cubic nickel disilicide (NiSi2) in Fm-3m, no. 225, Cl at a vacancy of Si near Si on Ni's site by GGA-PBEsol (remark: not checked against measurements; the real crystal may never be dilute in its defects) => formation energy relative to that of off-center Cl on Ni's site -0.56 eV